crystal & space group & method & result \\
\hline
orthorhombic HfZrAg₆ & Pmm2 & r2SCAN meta-GGA & number of electrons in occupied 5d states per Hf atom 3.2; band center ε_5d − EF of occupied Hf states -2.40 eV; number of electrons in occupied 4d states per Zr atom 3.2; band center ε_4d − EF of occupied Zr states -2.20 eV; number of electrons in occupied 4d states per Ag atom 9.7; band center ε_4d − EF of occupied Ag states -5.31 eV \\
orthorhombic Ca₇Rh₂Au₂ & Imm2 & r2SCAN meta-GGA & calcium 3d density of states at the Fermi energy per eV per calcium atom 0.29; rhodium 4d density of states at the Fermi energy per eV per rhodium atom 0.19; gold 5d density of states at the Fermi energy per eV per gold atom 0.025 \\
orthorhombic Ba₂NbSbO₆ & Pmmn & r2SCAN meta-GGA & E_f -2.70 eV per atom \\
tetragonal Cu₁₅Au₄Ge & P4/mmm & r2SCAN meta-GGA & ħω_p (intraband, unscreened) 7.15 eV; lowest bare plasma energy over all polarisations 6.64 eV; −ε1/ε2 at 633 nm 1.2; αs (opaque sample) 22 %; luminous transmittance of a 10 nm thick film 36 %; energy width ΔE of the hyperbolic window 0.00 eV \\
CaPd2Si & Pnma & r2SCAN meta-GGA & absorption cross section per particle volume (C_abs/V) for a small sphere immersed in water, 400 to 700 nm 20 μm²/μm³; absorption cross section per particle volume (C_abs/V) for a small sphere immersed in water, 700 to 1350 nm 7.2 μm²/μm³ \\
rhombohedral Sr₂Ca(AsO₄)₂ & R3̄m & r2SCAN meta-GGA & number of electrons in occupied 4s states per As atom 0.5; arsenic 4s band centre (filled states only, valence band top at zero) -7.49 eV; number of electrons in occupied 4p states per As atom 1.2; arsenic 4p band centre (filled states only, valence band top at zero) -4.08 eV; number of electrons in occupied 2p states per O atom 5.1; oxygen 2p band centre (filled states only, valence band top at zero) -1.79 eV \\
orthorhombic PtCu₂Ag & Cmmm & r2SCAN meta-GGA & Cu–Ag nearest-neighbor distance 2.64 Å; Pt–Cu nearest-neighbor distance 2.64 Å \\
hexagonal RaMnS₃ & P6₃/mmc & r2SCAN meta-GGA & effective mass of conduction electrons within the a–b plane 1.0 mₑ; effective electron mass in the c direction 0.54 mₑ \\